interstitial H in amorphous In-Ga-Zn oxide (In:Ga:Zn = 2:1:1), Fermi level at the conduction band minimum, against ½H2; DD-PBE0 (remark: a learned potential made the glass; not checked against measurements); standard deviation over samples of the formation energy at the most stable site (charge +1): 0.15 eV; standard deviation over samples of the formation energy at the most stable site (charge -1, counting only the hydride at -1): 0.16 eV
V_O in a-Ga-Zn-O (Ga:Zn = 5:1), EF − E_CBM = 0, Δμ = 0 with respect to ½O2; HISS (remark: a learned potential made the glass; not checked against measurements); standard deviation over samples of the formation energy at the most stable site (charge +2): 0.32 eV; standard deviation over samples of the formation energy at the most stable site (charge 0): 0.17 eV
an O vacancy in amorphous In-Ga-Zn oxide (In:Ga:Zn = 1:3:2), Fermi level at the conduction band minimum, against ½O2; r²SCAN (remark: a learned potential made the glass; not checked against measurements); standard deviation over samples of the formation energy at the most stable site (charge +2): 0.20 eV; standard deviation over samples of the formation energy at the most stable site (charge 0): 0.21 eV
oxygen vacancy (V_O) in amorphous indium gallium zinc oxide with In:Ga:Zn = 10:1:1, EF − E_CBM = 0, Δμ = 0 with respect to ½O2; DD-PBE0 (remark: a learned potential made the glass; not checked against measurements); standard deviation over samples of the formation energy at the most stable site (charge +2): 0.22 eV; standard deviation over samples of the formation energy at the most stable site (charge 0): 0.24 eV
oxygen vacancy (V_O) in amorphous indium gallium zinc oxide with In:Ga:Zn = 3:1:1, EF − E_CBM = 0, Δμ = 0 with respect to ½O2; HISS (remark: a learned potential made the glass; not checked against measurements); standard deviation over samples of the formation energy at the most stable site (charge +2): 0.41 eV; standard deviation over samples of the formation energy at the most stable site (charge 0): 0.12 eV
H_i in a-In-Zn-O (In:Zn = 1:5), EF − E_CBM = 0, Δμ = 0 with respect to ½H2; DD-PBE0 (remark: a learned potential made the glass; not checked against measurements); standard deviation over samples of the formation energy at the most stable site (charge +1): 0.11 eV; standard deviation over samples of the formation energy at the most stable site (charge -1, counting only the hydride at -1): 0.31 eV
oxygen vacancy (V_O) in amorphous indium gallium zinc oxide with In:Ga:Zn = 5:1:6, EF − E_CBM = 0, Δμ = 0 with respect to ½O2; r²SCAN (remark: a learned potential made the glass; not checked against measurements); standard deviation over samples of the formation energy at the most stable site (charge +2): 0.32 eV; standard deviation over samples of the formation energy at the most stable site (charge 0): 0.18 eV
H_i in amorphous InGaZnO4, EF − E_CBM = 0, Δμ = 0 with respect to ½H2; HSE06 (relaxed in HSE06) (remark: a learned potential made the glass; not checked against measurements); standard deviation over samples of the formation energy at the most stable site (charge +1): 0.14 eV; standard deviation over samples of the formation energy at the most stable site (charge -1, counting only the hydride at -1): 0.14 eV